DFT results

bare Mo(110) surface, surface Mo atom (bonded to H and 10 Mo; level with the adsorbate-free surface's top heavy atom; one of 3 alike) beside adsorbed atomic H, coverage 0.89 per nm²
functional: RPBE ΔSCF on r2SCAN+rVV10 geometries
Mo 3d5/2 BE (vs. EF, one-point calibration to experiment): 227.72 eV
Mo 3d5/2 binding energy shift relative to the substrate peak: -0.17 eV